| compound | symmetry | system | functional | ωp,intra [eV] |
|---|---|---|---|---|
| BaBe₂Si₂ (barium beryllium silicide) | I4/mmm, no. 139 | - | r2SCAN, from the optical spectrum | 2.85 |
| Lu-Zn compound LuZn₂ | Imma, no. 74 | - | r2SCAN+rVV10, from the optical spectrum | 4.82 |
| RbSrRh₄As₄ (rubidium strontium rhodium arsenide) | Cmmm, no. 65 | - | r2SCAN, from the optical spectrum | 3.46 |
| Lu₆NiCu₅Si₆ (lutetium nickel copper silicide) | P6̄2m, no. 189 | - | r2SCAN, from the optical spectrum | 2.86 |
| LuPdGe (lutetium palladium germanide) | P6̄2m, no. 189 | - | r2SCAN, from the optical spectrum | 3.43 |
| Ac₂BaTe₃S₃ | Pmmn, no. 59 | - | r2SCAN+rVV10, from the optical spectrum | 5.21 |
| Rb-Cd-Bi compound RbCd₂Bi₂ | I4/mmm, no. 139 | - | r2SCAN+rVV10, from the optical spectrum | 3.25 |
| YSeS | P4/nmm | wavelength: 633, thickness: 10 | PBE, from the optical spectrum | 5.72 |
| SrMo2O6 | Fm-3m | - | r2SCAN, from the optical spectrum | 5.21 |
| BaPt₂Sb₂ (barium platinum antimonide) | P4/nmm, no. 129 | - | r2SCAN, from the optical spectrum | 4.26 |
| α-MoSi₂ | - | - | r2SCAN, from the optical spectrum | 2.31 |
| Zr3Hg | Pm-3n | wavelength: 633, thickness: 10 | PBEsol, from the optical spectrum | 3.70 |
| PdIn2Sn2 | P4bm | - | r2SCAN, from the optical spectrum | 5.26 |
| NbTe₃ (niobium telluride) | P2₁/m, no. 11 | - | r2SCAN+rVV10, from the optical spectrum | 3.92 |
| Sr-Cu-Ga compound SrCu₂Ga | R3̄m, no. 166 | wavelength: 633, thickness: 10 | r2SCAN+rVV10, from the optical spectrum | 5.91 |
| Ca-Au-In compound CaAuIn₂ | Cmcm, no. 63 | - | r2SCAN+rVV10, from the optical spectrum | 4.60 |
| Mg-Pd-Al compound MgPd₂Al₂ | P3̄m1, no. 164 | - | r2SCAN, from the optical spectrum | 6.72 |
| AgTaNbS₄ (silver tantalum niobium sulfide) | P3m1, no. 156 | - | r2SCAN+rVV10, from the optical spectrum | 2.44 |
| BaNb₂O₅ (barium niobium oxide) | Cmmm, no. 65 | - | r2SCAN, from the optical spectrum | 4.31 |
| BaCuSn2 | Cmcm | - | r2SCAN+rVV10, from the optical spectrum | 4.20 |
| BiSb (bismuth antimonide) | R3̄m, no. 166 | - | r2SCAN, from the optical spectrum | 2.07 |
| beta-TiCl₃ | - | - | r2SCAN, from the optical spectrum | 2.16 |
| BaPtSi (barium platinum silicide) | P6₃/mmc, no. 194 | - | r2SCAN, from the optical spectrum | 4.76 |
| NaTcO3 | Pm-3m | - | r2SCAN, from the optical spectrum | 4.28 |